## H-terminated Si(111) (initially one H per surface Si) with 0.9 H atoms per nm² replaced by Cl, recoil ejection of SiCl from the surface, entire SiCl fragment knocked perpendicularly away from the surface, initially held by 3 Si–Si bonds with its Si atom 2.09 Å lower than the highest atom, lateral cell area 1.15 nm², 0 K
PBEsol on r2SCAN geometries results
remark: the same calculation in r2SCAN missed its lab check on differences between elements' cohesive energies
energy cost of removing a neutral SiCl group with both fragment and surface held rigid: 6.13 eV